RuSi in Pm-3m, interstitial Re (Re_i) diffusion
functional: RPBE on r²SCAN geometries
remark: not checked against measurements
barrier to long-range 3D migration: 1.14 eV
formation energy of the highest transition state for Re migration, referenced to bulk Re: 8.31 eV
E_int − E_min, with E_int for the true interstitial and E_min for the lowest-energy form, on a host site: 0.76 eV
direct interstitial hopping barrier (no intermediate substitutional configuration): 0.39 eV

p(2×1)-O/Mo(110) (0.5 ML, threefold hollow), C atom (in C6H8Ru; bonded to H, 2 C and Ru; one of 4 alike) of reacted (benzene)(1,3-cyclohexadiene)ruthenium (split into C6H8Ru (on Mo and O) and C6H6 (with no bond to the surface)), coverage 0.89 per nm²
functional: PBEsol ΔSCF on r²SCAN+rVV10 geometries
remark: not checked against measurements; other products may be lower
core-level C 1s binding-energy shift (relative to C bonded to H, 2 C and Ru in gaseous Ru(C6H6)(chd), a mean over 4 such atoms, after adding the adsorbate-free surface's work function): -0.08 eV

OH-terminated amorphous SiO2 (4.1 OH nm⁻²), band of the Si-O stretch of OH bonded to Si (mixed with the motion of the slab's own bonds; Si-O stretch of O bonded to Mo and Si; the lower in wavenumber of 2 such; 5 modes per cell) at the reacting site after the step O-H* + O-MoCl4* → (O)2MoCl3* + HCl (earlier: MoCl5 binds at O-H and loses Cl as HCl), 1.5 nm² cell
functional: r²SCAN+rVV10
remark: such values missed their lab check in r2SCAN+rVV10; one small patch, and a learned potential made the glass; the product may have lower forms
harmonic band position averaged over modes with intensities as weights: 973 cm^-1
harmonic frequency with H replaced by D: 926 cm^-1

reaction Al(CH3)3* → Al(CH3)2* + CH3* on Al-terminated RuAl(100) precovered with 1.2 (EtCp) per nm², 1.61 nm² cell
functional: harmonic transition-state theory on r²SCAN+rVV10//rev-vdW-DF2
remark: the same calculation in rev-vdW-DF2 missed its lab check on clean surfaces' barriers; the barrier may be too high, as the path starts above the reactants' lowest state; the saddle has no imaginary mode on a rigid slab; the layer rearranges into a higher form than its reference, and a lower one may exist; the search may have missed a lower arrangement of the layer; may be too fast, as any rise to the separated fragments isn't counted
log10 of the forward rate constant in s⁻¹ at 200 °C: 5.0
log10 of the forward rate constant in s⁻¹ at 300 °C: 6.4
log10 of the forward rate constant in s⁻¹ at 400 °C: 7.3
log10 of the reactive uptake coefficient at 300 °C, excluding site blocking by the layer: -0.4

Si(100)(2×1) with 0.5 ML NH2 and 0.5 ML H paired on each dimer, with NH2 confined to one side of the row, N atom (in N2, which has no bond to the surface; bonded to N; one of 2 alike) of reacted N2O (split into N2 (with no bond to the surface) and O (on Si)), coverage 0.85 per nm²
functional: r²SCAN ΔSCF on r²SCAN+rVV10 geometries
remark: not checked against measurements; other products may be lower
initial-state contribution to the N 1s core-level shift relative to N bonded to N in gas-phase N2O: 0.17 eV

SiHSiH_ad → 2 SiH_ad on Rh(100)
functional: optB88-vdW//rev-vdW-DF2
remark: not checked against measurements; an adsorbate has partly split
ΔE_r (each adsorbed species calculated separately): -0.06 eV

amorphous In-Ga mixed oxide with a molar In-to-Ga ratio of 2:1, O atom (neighbours Ga at 1.89 Å (which has 4 O), Ga at 1.93 Å (4 O), In at 2.17 Å (5 O), In at 2.56 Å (5 O); 1.69 Å from the defect) at an O vacancy (charge +2; the missing O was bonded to 3 In and 1 Ga; nearest metals In at 2.1 Å, Ga at 2.1 Å, In at 2.4 Å, In at 2.7 Å and Ga at 3.1 Å), 1 eV broadening, energy scale calibrated to ZnO's measured peak
functional: r²SCAN with half a core hole
remark: such values missed their lab check; a learned potential made the glass
leading-edge position of the O K-edge XAS at σ_abs = 0.25 Mb: 532.45 eV
centroid energy of the O K-edge absorption spectrum between 528 and 548 eV: 538.81 eV
O K-edge XAS peak position (1st of 3 peaks): 534.9 eV
energy of the 2nd of 3 maxima in the oxygen K-edge X-ray absorption spectrum: 536.7 eV
E_peak (O K-edge absorption, peak 3 of 3): 546.0 eV

adsorbed Mo atom on the Si termination of C11b MoSi2(112), top atoms shifted to the lowest form found in the cut's own cell
functional: PBEsol + transition-state theory with r²SCAN vibrations
remark: the same calculation in r2SCAN missed its lab check on pure metals' adatoms; a lower path may exist; may depend on the cell's size; uses lower magnetic states in which it wasn't relaxed; this form of the face wouldn't be stable in equilibrium
log10 of the defect diffusivity perpendicular to [11-1] in cm²/s at 300 °C: -15.0

bare h-La2O3(0001) slab, ligand transfer O* + SF4 → O-SF3* + F*, which hands F to a top La atom (originally bonded to 6 O), 1.20 nm² cell
functional: r²SCAN+rVV10
q_TS(La) of the reacting atom (Bader): 2.12 e
q_TS(O) of the reacting atom (Bader): -1.29 e
q_TS(S) of the reacting atom (Bader): 2.28 e
q_TS(F) of the reacting atom (Bader): -0.68 e

α-Al2O3 in R-3c, Cl on O's site next to interstitial O, charge 0, spin 1/2, about C1 symmetry
functional: HSE
remark: this charge is never the stable one
integrated spin density summed over all Al sites: -0.02 electrons
integrated spin density summed over all Cl sites: 0.00 electrons
integrated spin density summed over all O sites: 1.02 electrons

hexafluorobutadiene adsorbed on aminated monoclinic HfO2(001), with 3.8 bridging NH2 and 3.8 bridging OH per nm², coverage 0.95 per nm², intact
functional: rev-vdW-DF2//r²SCAN+rVV10
remark: not checked against measurements; the surface is metastable, as it has a lower form; at best metastable, as a reacted form is lower in r2SCAN+rVV10
adsorption energy, defined as E(adsorbate/surface) − E(surface) − E(free adsorbate): -0.42 eV

amorphous In-Ga oxide (In:Ga = 1:5), O atom (bonded to 3 Ga; 2.80 Å from the defect) at interstitial H (charge -1; as H on metal; nearest metals Ga at 1.5 Å, Ga at 2.7 Å, Ga at 2.9 Å, In at 3.2 Å and Ga at 3.3 Å)
functional: r²SCAN
remark: such values missed their lab check; a learned potential made the glass; usually not the lowest form at this charge; includes a lasting rearrangement of the glass
¹⁷O C_Q: 6.07 MHz
quadrupole asymmetry parameter η: 0.14

amorphous Ga-Zn mixed oxide with a molar Ga-to-Zn ratio of 1:1, Ga atom (bonded to 4 O; 3.31 Å from the defect) at interstitial H (charge -1; as H on metal; nearest metals Zn at 1.7 Å, Zn at 1.7 Å, Zn at 2.8 Å, Zn at 3.1 Å and Ga at 3.2 Å)
functional: LAK on r²SCAN geometries
remark: such values missed their lab check; a learned potential made the glass; usually not the lowest form at this charge
gallium-71 quadrupolar coupling C_Q: -4.4 MHz

4H-SiC, Nb substituting for Si (Nb_Si), 4H polytype, charge -1, spin 1, on the quasi-cubic site of Si, about C3v symmetry, nucleus: Nb with 5 C at 2.08 to 2.78 Å, part of the defect and with the most spin
functional: r²SCAN on HSE06 geometries
remark: not checked against measurements
⁹³Nb NQCC: -26.5 MHz

gaseous Ir(NO), name: nitrosyliridium
functional: binary-encounter-Bethe (BEB) theory on Hartree-Fock orbitals with an ωB97M-V threshold
remark: not checked against measurements; its ionization threshold is unsure
total electron ionization cross section at 10 eV: 0.774 Å²
total electron ionization cross section at 12 eV: 1.91 Å²
total electron ionization cross section at 15 eV: 3.52 Å²
total electron ionization cross section at 20 eV: 5.53 Å²
total electron ionization cross section at 30 eV: 8.22 Å²

(110)-oriented Si with an otherwise H-saturated surface, reaction AsH2* + H* → AsH* + H2(g) (elimination from an adsorbed fragment; the group's H leaves with the other site's H) at two bonded surface atoms (Ge-AsH2 and Ge-H), 1.25 nm² cell
functional: r²SCAN+rVV10
remark: not checked against measurements; the path's product lies well above the lowest
transition-state energy relative to the adsorbed products: 0.06 eV

bixbyite In2O3 in Ia-3, Si on In's site next to Zn on In's site, charge 0, on the In site with 6 O at 2.13 to 2.23 Å, atom: Zn with 5 O at 2.02 to 2.19 Å, part of the defect
functional: r²SCAN ΔSCF
remark: such values missed their lab check, which had only other elements
Zn 2p core-level binding energy shift relative to substitutional Zn on the In site in charge state -1: 0.64 eV
initial-state contribution to the Zn 2p core-level shift relative to substitutional Zn on the In site in charge state -1: 0.71 eV
final-state screening term in ΔE_B(Zn 2p) relative to Zn_In(q = -1): -0.07 eV

amorphous LaAlO3, reaction La-O + H2 → La-H + H-O of one molecule with one La-O bond, at one 2.22 Å bond picked for a low product, with the attacked La bonded to 6 O, and the leaving O to 3 La at angles of 118° and 127° to the bond
functional: r²SCAN+rVV10
remark: a learned potential made the glass
ZPE correction to the energy of the unreacted molecule next to the bond (relative to the free gas and bare glass): 0.17 eV

N_1 on W(211)
functional: r²SCAN+rVV10
remark: not checked against measurements; the program warned about an electronic state; the slab's magnetism may be an artefact
adsorption energy referenced to the isolated gas-phase atom (negative if bound): -6.611 eV

an Al vacancy near the interface of Si3N4 on the polar faces of Al0.25Ga0.75N, 3.9 Å into the Al0.25Ga0.75N from interface 2, the N face, (000-1), of Al0.25Ga0.75N against Si3N4, at a site bonded to 4 N
functional: HSE
remark: one site in one model
net spin moment, q = -1: 2 μ_B
smallest N-N interatomic distance across the vacant site (charge state -1): 3.49 angstrom
maximum Hirshfeld spin moment on a single atom (N), charge state -1: 0.74 μ_B

atomic I adsorbed on Al-terminated NiAl(100)
functional: detailed balance with unit sticking on RPBE//rev-vdW-DF2
remark: the same calculation in rev-vdW-DF2 missed its lab check on binding energies
log10 of the rate constant for desorption in s⁻¹ at 200 °C: -16.1
log10 of the rate constant for desorption in s⁻¹ at 300 °C: -10.9
log10 of the rate constant for desorption in s⁻¹ at 400 °C: -7.3

TiAlN2 in I41/amd, Rh on N's site, an ordered alloy
functional: r²SCAN
remark: not checked against measurements
solution energy of Rh relative to bulk Rh and N2: 8.19 eV

Ge(100)-2×1 with the dangling bond of every dimer atom saturated by one Br, etch step (*Ge)GeBr3 + HCl(g) → *GeH + GeBr3Cl(g) (HCl breaking the last Ge-Ge back bond; once the site has reacted with 2 Br2), 1.28 nm² cell
functional: r²SCAN+rVV10
remark: includes the strain of a crowded layer
ZPE(adsorbed reactant state) − ZPE(separated reactants): 0.03 eV

one CO molecule on free-standing trigonal-prismatic (1H) monolayer MoS2 with a single-ring pore of three Mo and three S columns, in its physisorption well
functional: r²SCAN+rVV10
remark: the molecule can also react with the sheet
computed E_gap(Γ) for a sheet supercell of 72 atoms: 0.47 eV